| crystal | symmetry | functional | result |
|---|---|---|---|
| Cs2 Sn1 Zn1 | Cmcm, #63 | r2SCAN | net magnetization 0.00 μ_B/atom |
| Ag2 O3 Si1 | P2₁2₁2₁, #19 | derived from r2SCAN and from the RPA on the volume (on r2SCAN's orbitals) | contraction due to the RPA correction 0.2 % |